Simulation summary

| crystal | space group | system | method | remark | result | experiment |
|---|---|---|---|---|---|---|
| L10 PdAg | P4/mmm | (100) surface | r2SCAN+rVV10 | - | work function 4.78 eV | - |
| HfTiBC | Cmcm | (010) surface | r2SCAN | on the Ti side of (010), N next to Ti, H to B and Ti | barrier to splitting adsorbed NH3 in r2SCAN 0.74 eV; transition-state energy for splitting NH3 in r2SCAN -0.25 eV | - |
| (211) cubic SrMnO3 surface | - | - | r2SCAN | - | work function 4.78 eV | - |
| Ir2PbSn3Ge2 | P21 | - | r2SCAN | - | magnetic moment 0.00 μB per atom | - |
| Hf4Zr8C8S5 | R3m | - | r2SCAN | - | formation energy -1.34 eV per atom | - |
| hexagonal BaIr2Al9 | P6/mmm | - | r2SCAN | - | shear modulus 61 GPa; Young's modulus 150 GPa | - |
| Ca5Sn2As6 | Pbam | - | r2SCAN | - | volume 25.9 Å³ per atom | - |
| NiAs-type PdTe | - | - | PBEsol | - | formation energy -0.38 eV per atom | formation enthalpy -0.195 eV/atom (kotulskite, 298.15 K) |
| monoclinic Er3Zn4Si4 | C2/m | - | PBEsol, for its lowest face | - | surface energy 0.78 J/m²; work function 4.02 eV | - |
| tetragonal ordered Ba0.5Sr0.5HfO3 | P4/mmm | - | RPA on RPBE's orbitals, for r2SCAN's lowest face | - | surface energy by the RPA 1.31 J/m² | - |
| (171) orthorhombic Ruddlesden–Popper La4Ni3O10 surface | Cmce | - | r2SCAN | - | surface energy 1.21 J/m² | - |
| V3Ga2C2 | P63/mmc | (0001) surface | r2SCAN | - | work function 4.41 eV | - |
| rhombohedral Lu4GeC2 | R-3m | - | r2SCAN+D4 | - | density 9.74 g/cm³; energy above competing phases 69 meV/atom; states at Fermi level 0.26 per eV per atom | - |
| orthorhombic Ta4O5 | Cmmm | - | r2SCAN | - | shear modulus 132 GPa; Young's modulus 337 GPa | - |
| Sc2AuB3 | P-3m1 | - | r2SCAN | - | volume 12.4 Å³ per atom | - |
| orthorhombic NaBiCd4O4(BO3)2 | Pnma | - | r2SCAN | - | bulk modulus 117 GPa | - |
| rhombohedral NbRh3Pd2 | R3m | - | r2SCAN | - | magnetic moment 0.00 μB per atom | - |
| rhombohedral Ga2Mo3O12 | R-3 | - | r2SCAN | - | density 3.68 g/cm³; energy above competing phases -3 meV/atom; cohesive energy 5.38 eV/atom | - |
| NiSn2 | Fm-3m | (110) surface, no spin | r2SCAN | - | surface energy 0.72 J/m² | - |
| orthorhombic TaW3Ir4Pt4 | Amm2 | - | r2SCAN | - | magnetic moment 0.00 μB per atom | - |
| tetragonal Ba7BiCu4Ir4O24 | P-4 | - | r2SCAN+U | - | shear modulus 53 GPa; Young's modulus 137 GPa | - |
| monoclinic Ni9Pd2B10 | C2/m | - | PBEsol | - | shear modulus 101 GPa; Young's modulus 270 GPa | - |
| tetragonal Rh3Al2Sn | P4/mmm | - | r2SCAN | - | volume 14.4 Å³ per atom | - |
| (100) orthorhombic KRuIr3As4 surface | Pma2 | - | r2SCAN | - | work function 2.57 eV | - |